Simulation summary

orthorhombic Rh<sub>6</sub>ZnPt (Cmmm); PBEsol; mean density of states in a window of roughly ±0.2 eV centred on E<sub>F</sub> 1.061 states/eV per atom; arithmetic mean of the Voigt and Reuss shear moduli 135.6 GPa; E<sub>VRH</sub> 348.6 GPa; ν<sub>H</sub> 0.285; polycrystalline longitudinal sound velocity 5.812 km s⁻¹; polycrystalline shear wave velocity 3.187 km s⁻¹
Sc4AuCu2Zn (R-3m); rMS-RPBEl; mean density of states in a window of roughly ±0.2 eV centred on E<sub>F</sub> 0.679 states/eV per atom
tetragonal CaRuCuSi<sub>2</sub> (I-4m2); WC+SOC; mean density of states in a window of roughly ±0.2 eV centred on E<sub>F</sub> 0.549 states/eV per atom
orthorhombic Y<sub>2</sub>CuGe<sub>6</sub> (Amm2); LDA; mean density of states in a window of roughly ±0.2 eV centred on E<sub>F</sub> 0.237 states/eV per atom
orthorhombic Ta<sub>3</sub>W (Immm), +5.4% [100]/[010] shear strain; PBEsol; mean density of states in a window of roughly ±0.2 eV centred on E<sub>F</sub> 0.915 states/eV per atom; ⟨v<sub>F</sub>⟩ 4.976 10⁵ m/s; energy relative to the unstrained structure 9.556 meV per atom; σ<sub>shear</sub> 3.425 GPa
MnBO3 (R-3c); TM; mean density of states in a window of roughly ±0.2 eV centred on E<sub>F</sub> 0.244 states/eV per atom; spin polarization around the Fermi energy 100 %; highest spin magnetic moment among all atomic sites 3.778 Bohr magnetons
tetragonal UCoGa<sub>5</sub> (P4/mmm), +3% [001] uniaxial strain; r2SCAN; mean density of states in a window of roughly ±0.2 eV centred on E<sub>F</sub> 0.533 states/eV per atom; energy relative to the unstrained structure 8.000 meV per atom; uniaxial tensile stress (negative in compression) 5.044 GPa
Nb4Al3 (I4/mmm); LDA; mean density of states in a window of roughly ±0.2 eV centred on E<sub>F</sub> 0.966 states/eV per atom
orthorhombic Mo<sub>4</sub>Ir<sub>2</sub>PtAg (Pmm2), ε<sub>biax</sub> = +2.25% in the (001) plane, all other strains zero; r²SCAN-L; mean density of states in a window of roughly ±0.2 eV centred on E<sub>F</sub> 0.621 states/eV per atom
InAl3N3Sb (Cm); MS-PBEl; mean density of states in a window of roughly ±0.2 eV centred on E<sub>F</sub> 0.198 states/eV per atom
tetragonal Pt<sub>2</sub>NiPdGe<sub>2</sub> (P-4m2); PBEsol; mean density of states in a window of roughly ±0.2 eV centred on E<sub>F</sub> 0.183 states/eV per atom
HfZr7 (Immm), -1.2% biaxial strain in the (100) plane; PBEsol; mean density of states in a window of roughly ±0.2 eV centred on E<sub>F</sub> 1.036 states/eV per atom; energy relative to the unstrained structure 4.443 meV per atom; half-trace of the in-plane stress tensor (compression negative) -2.727 GPa
SmCo2P2 (I4/mmm), +1.6% uniaxial strain along [001], other dimensions held; PBEsol; mean density of states in a window of roughly ±0.2 eV centred on E<sub>F</sub> 2.126 states/eV per atom; spin polarization around the Fermi energy 80.09 %; highest spin magnetic moment among all atomic sites 5.320 Bohr magnetons; energy relative to the unstrained structure 1.593 meV per atom; uniaxial tensile stress (negative in compression) 1.928 GPa
rhombohedral BaScB<sub>2</sub>O<sub>6</sub> (R-3), -2% [1-100] uniaxial strain; PBEsol; mean density of states in a window of roughly ±0.2 eV centred on E<sub>F</sub> 0.564 states/eV per atom; energy relative to the unstrained structure 2.073 meV per atom; uniaxial tensile stress (negative in compression) -2.435 GPa
rhombohedral ZnP<sub>2</sub> (zinc diphosphide) (R3m); LDA; mean density of states in a window of roughly ±0.2 eV centred on E<sub>F</sub> 0.301 states/eV per atom; ⟨v<sub>F</sub>⟩ 9.970 10⁵ m/s
Ga2B2As3Sb (P3m1), +1% biaxial strain in the (10-10) plane; LDA; mean density of states in a window of roughly ±0.2 eV centred on E<sub>F</sub> 0.185 states/eV per atom
orthorhombic Ta<sub>5</sub>Sb (Cmmm), under 0.5 GPa; SCAN+rVV10; mean density of states in a window of roughly ±0.2 eV centred on E<sub>F</sub> 0.671 states/eV per atom
tetragonal NaBaCdAs (P4/nmm), in the unit cell of NaBaCdSb; HSE06 (remark: doubtful); mean density of states in a window of roughly ±0.2 eV centred on E<sub>F</sub> 0.496 states/eV per atom
tetragonal BaMg<sub>2</sub>LaFe (P4/mmm), (001) biaxial strain, ε = -2%; LAK; mean density of states in a window of roughly ±0.2 eV centred on E<sub>F</sub> 0.781 states/eV per atom
tetragonal NbRu<sub>2</sub>Al (P4/mmm); PBEsol; mean density of states in a window of roughly ±0.2 eV centred on E<sub>F</sub> 0.316 states/eV per atom; ⟨v<sub>F</sub>⟩ 4.479 10⁵ m/s
rocksalt scandium nitride (Fm-3m), (001) biaxial strain, ε = -0.5%; LDA; mean density of states in a window of roughly ±0.2 eV centred on E<sub>F</sub> 0.030 states/eV per atom
trigonal Ti<sub>2</sub>Au<sub>4</sub>Cd<sub>3</sub> (P-3m1); SOGGA; mean density of states in a window of roughly ±0.2 eV centred on E<sub>F</sub> 0.637 states/eV per atom
tetragonal NiAuIn<sub>4</sub> (P4/mmm); LDA; mean density of states in a window of roughly ±0.2 eV centred on E<sub>F</sub> 0.368 states/eV per atom
cubic CaZn (Pm-3m); PBEsol+D3(BJ); mean density of states in a window of roughly ±0.2 eV centred on E<sub>F</sub> 0.632 states/eV per atom; ⟨v<sub>F</sub>⟩ 6.278 10⁵ m/s; arithmetic mean of the Voigt and Reuss shear moduli 27.18 GPa; E<sub>VRH</sub> 67.29 GPa; C<sub>11</sub> 63.73 GPa; C<sub>12</sub> 32.28 GPa
tetragonal Mo<sub>6</sub>InSi (P4/mmm), in the unit cell of Mo<sub>6</sub>AlSi; PBEsol; mean density of states in a window of roughly ±0.2 eV centred on E<sub>F</sub> 0.831 states/eV per atom; C<sub>11</sub> 274.3 GPa; C<sub>12</sub> 323.5 GPa; C<sub>13</sub> 240.0 GPa; C<sub>33</sub> 321.3 GPa; C<sub>44</sub> 74.06 GPa
V2PtNi3 (P4/mmm); LDA+SOC; mean density of states in a window of roughly ±0.2 eV centred on E<sub>F</sub> 1.222 states/eV per atom
tetragonal Mo<sub>6</sub>AlSi (P4/mmm); BLYP; mean density of states in a window of roughly ±0.2 eV centred on E<sub>F</sub> 0.876 states/eV per atom
trigonal V<sub>4</sub>Mo<sub>3</sub>Ru<sub>2</sub> (P-3m1), under 8 GPa; M06-SX; mean density of states in a window of roughly ±0.2 eV centred on E<sub>F</sub> 0.345 states/eV per atom
hcp nickel, ε<sub>biax</sub> = -3% in the (10-10) plane, all other strains zero; LDA; mean density of states in a window of roughly ±0.2 eV centred on E<sub>F</sub> 1.844 states/eV per atom; ⟨v<sub>F</sub>⟩ 2.054 10⁵ m/s; spin polarization around the Fermi energy -81.48 %; highest spin magnetic moment among all atomic sites 0.596 Bohr magnetons; energy relative to the unstrained structure 36.85 meV per atom; half-trace of the in-plane stress tensor (compression negative) -20.77 GPa; vs experiment: unstrained Ni (fcc, Fm-3m): ordered moment = 0.6 μB (for Ni, 0 K, neutron diffraction)
Sr2Au6Sn (C2/m); PBEsol; mean density of states in a window of roughly ±0.2 eV centred on E<sub>F</sub> 0.347 states/eV per atom
rhombohedral Fe<sub>6</sub>Co (R-3m); HSE06; mean density of states in a window of roughly ±0.2 eV centred on E<sub>F</sub> 0.435 states/eV per atom; spin polarization around the Fermi energy -57.81 %; highest spin magnetic moment among all atomic sites 3.013 Bohr magnetons
HfAgSi2 (P4/nmm); LDA; mean density of states in a window of roughly ±0.2 eV centred on E<sub>F</sub> 0.409 states/eV per atom